Simulation summary

The (110) surface of B2 RuTi [Pm-3m] (4.4 Å film) was studied in DFT (PBE), where its specific surface energy equals 2.4 J/m2.
The (001) surface of CsI [Fm-3m] (7.6 Å film) was studied in PET-OMat-S (machine-learned potential), where its specific surface energy equals 0.1 J/m2.
Within MS2, the (0001) surface of β-Si3N4 [P63/m] (7.3 Å film) (remark: doubtful: it includes the strain energy of another functional's geometry) is found to have a specific surface energy of 3.0 J/m2. As measured, Si3N4 (phase not stated) has a mean surface energy of 1.8 J/m² (clean powder).
Within SevenNet-0 (machine-learned potential), the Zn$_2$SeTe (11$\bar{2}$0) surface [No. 156] (4.2 Å slab) is found to have a specific surface energy of 0.1 J/m2.
the protactinium(IV) bromide (101) surface [No. 141] (5.9 Å slab) was studied in SevenNet-l3i5 (machine-learned potential), where its specific surface energy equals 0.0 J/m2.
Within DFT (PBE), the zirconium titanate (100) surface [No. 119] (5.8 Å slab) (remark: doubtful: it includes the strain energy of another functional's geometry) is found to have a specific surface energy of 0.7 J/m2.
the Zr$_4$PtZn (100) surface [No. 12] (5.4 Å slab) was studied in DFT (LDA) (remark: doubtful: the cell's symmetry or starting geometry may have kept it from a lower structure), where its specific surface energy equals 2.2 J/m2.
Within DFT (PBEsol), the zinc-blende magnesium selenide (110) surface (12.6 Å slab) is found to have a specific surface energy of 0.5 J/m2.
Within DFT (PBEsol), the RuFe$_2$Pd (110) surface [No. 123] (4.2 Å slab) (remark: not the ground state) is found to have a specific surface energy of 2.2 J/m2.
The (100) surface of Ta6C5Si [C2/m] (4.9 Å film) was studied in PET-OMAD-S (machine-learned potential), where its specific surface energy equals 3.7 J/m2.
the NaBiTe$_2$ (11$\bar{2}$0) surface [No. 160] (10.5 Å slab) was studied in DFT (LDA) (remark: doubtful: it includes the strain energy of another functional's geometry), where its specific surface energy equals 0.1 J/m2.
The (11-20) surface of BiPd [P63/mmc] (6.4 Å film) was studied in PET-MAD-S 1.6 (machine-learned potential), where its specific surface energy equals 0.8 J/m2.
the PdPtSbI (11$\bar{2}$0) surface [No. 156] (8.5 Å slab) was studied in DFT (PBE), where its specific surface energy equals 0.3 J/m2.
Within SevenNet-0 (machine-learned potential), the tetragonal tungsten silicide (001) surface (7.8 Å slab) is found to have a specific surface energy of 1.2 J/m2.
the Mg$_2$BeCd$_2$Te$_5$ (11$\bar{2}$0) surface [No. 160] (4.5 Å slab) was studied in DFT (PBE), where its specific surface energy equals 0.2 J/m2.
the Al$_2$PAs (11$\bar{2}$0) surface [No. 156] (5.9 Å slab) was studied in PET-MAD-S 1.6 (machine-learned potential), where its specific surface energy equals 0.9 J/m2.
Within DFT (PBEsol), the (10-10) surface of CoPd [R-3m] (4.6 Å film) is found to have a specific surface energy of 2.0 J/m2.
Within DFT (r2SCAN), the BaCa$_5$ (010) surface [No. 12] (12.0 Å slab) is found to have a specific surface energy of 0.6 J/m2.
the ferroelectric orthorhombic hafnium(IV) oxide (100) surface (7.8 Å slab) was studied in vdW-DF-cx (remark: doubtful: it includes the strain energy of another functional's geometry), where its specific surface energy equals 1.7 J/m2.
Within revPBE, the (10-10) surface of wurtzite CdTe [P63mc] (8.1 Å film) (remark: doubtful: it includes the strain energy of another functional's geometry) is found to have a specific surface energy of 0.1 J/m2.
Within PET-MAD-S 1.6 (machine-learned potential), the (0001) surface of trigonal Te [P3221] (9.9 Å film) is found to have a specific surface energy of 0.4 J/m2.
Within DFT (LDA), the (110) surface of Ti2CrN3 [I4/mmm] (8.4 Å film) (remark: doubtful: it includes the strain energy of another functional's geometry) is found to have a specific surface energy of 1.8 J/m2.
Within DFT (LDA), the AuCuBi (100) surface [No. 129] (10.5 Å slab) (remark: doubtful: it includes the strain energy of another functional's geometry) is found to have a specific surface energy of 0.9 J/m2.
Within EAM (force field), the (0001) surface of 4H-Ag [P63/mmc] (16.3 Å film) is found to have a specific surface energy of 0.9 J/m2. In experiments on Ag (Fm-3m), the mean surface energy is 1.12 J/m² (at the melting point).
Within CHGNet 0.3.0 (machine-learned potential), the B31 manganese monophosphide (001) surface (11.7 Å slab) is found to have a specific surface energy of 0.9 J/m2.
the Ta$_5$NbN$_6$ (10$\bar{1}$0) surface [No. 189] (9.0 Å slab) was studied in DFT (r2SCAN), where its specific surface energy equals 3.3 J/m2.
The (10-10) surface of CsC8 [P6/mmm] (4.3 Å film) was studied in SevenNet-l3i5 (machine-learned potential), where its specific surface energy equals 2.1 J/m2.
the Ta$_2$NbGe$_3$Si$_3$ (001) surface [No. 5] (6.7 Å slab) was studied in DFT (PBEsol), where its specific surface energy equals 2.3 J/m2.
Within DFT (r2SCAN), the β-tritin tetranitride (0001) surface (6.9 Å slab) is found to have a specific surface energy of 1.5 J/m2.
the rock-salt caesium chloride (001) surface [No. 225] (10.3 Å slab) was studied in DFT (PBE), where its specific surface energy equals 0.1 J/m2.
Within PET-OMat-S+D3(BJ) (machine-learned potential), the CdHgSTe (11$\bar{2}$0) surface [No. 160] (4.4 Å slab) is found to have a specific surface energy of 0.3 J/m2.
the face-centered cubic gold (111) surface (7.1 Å slab) was studied in WC (remark: doubtful: it includes the strain energy of another functional's geometry), where its specific surface energy equals 0.9 J/m2. In experiments on Au (Fm-3m), the mean surface energy is 1.37 J/m² (in ultra high vacuum or helium).